PET-OMat-S+D3(BJ) (machine-learned potential) predicts that a sheet of In3GaTeSe3 (Pm) (1 layer) has a formation energy from the elements of -0.38 eV atom⁻¹. HSE06 gives Cu_i[0] in triclinic RbGaF3 (P1, triclinic) (30-atom cell) a maximum atomic displacement in the host lattice of 1.408 Å. r²SCAN+rVV10 gives Au_Pt (site 1 of 3) in orthorhombic Pt5Al (Cmmm, orthorhombic) (1 in 30) (remark: doubtful: it includes the strain energy of another functional's geometry) an energy of substitution of 0.64 eV. r2SCAN gives the (100) surface of orthorhombic CaCu2O3 (Pmmn, orthorhombic) (8.1 Å film) a valence band maximum below the vacuum level of 4.31 eV. HSE06 gives the (0001) surface of trigonal Hf2CuZn6 (P-3m1, trigonal) (11.1 Å film) a computed Eg of 0.00 eV. HSE06 predicts that N_S (site 4 of 4) in triclinic RbSbS2 (P-1, triclinic) (1 in 16) has an a-axis lattice constant of 6.684 Å, a cell parameter along the b axis of 6.652 Å, a lattice constant c of 12.02 Å, an average distance from the impurity site to its closest neighbour of 2.027 Å and a relative change in volume per atom of -0.342 %. PBEsol gives Rb_Cs in orthorhombic CsFeF4 (Pbcm, orthorhombic) (1 in 4) (remark: not the ground state) an energy of substitution of 0.09 eV. r²SCANh gives tetragonal cesium tetrachloropalladate(II) (P4/mmm, tetragonal) a computed largest spacing between adjacent energy levels near the Fermi level of 2.969 eV and a computed HOMO-LUMO energy gap ΔEHL of 2.969 eV.